First-principles data

baddeleyite-type HfO2, Ti interstitial (Ti_i), q = +4 by r2SCAN (remark: such values missed their lab check, which had only other elements; the frozen core may make Hf's shifts 10 to 20% too large) -> defect-induced change in the 4f binding energy of one hafnium atom 2.6 Å from the center of the defect (initial-state model, relative to the perfect crystal) 1.01 eV, defect-induced change in the 4f binding energy of one hafnium atom 2.8 Å from the center of the defect (initial-state model, relative to the perfect crystal) 0.95 eV, defect-induced change in the 4f binding energy of one hafnium atom 3.0 Å from the center of the defect (initial-state model, relative to the perfect crystal) 0.86 eV, average change in hafnium 4f binding energy from its perfect-crystal value for 2 atoms 3.1 Å from the defect center (initial-state approximation) 1.00 eV